trigonal AlInN2 (No. 156), +1% biaxial strain in the (0001) plane by revPBE → effective mass of electrons 0.14 m₀
hexagonal Ga2TeSe (No. 187), -3% biaxial strain in the (0001) plane, other dimensions held by PBE+D3(BJ) → effective mass of electrons 0.27 m₀
tetragonal BFO, +0.8% biaxial strain in the (001) plane by mBJ → effective mass of electrons 0.76 m₀
monoclinic VTaO5 (No. 11), at 1.5 GPa by r²SCAN (remark: doubtful) → effective mass of electrons 3.03 m₀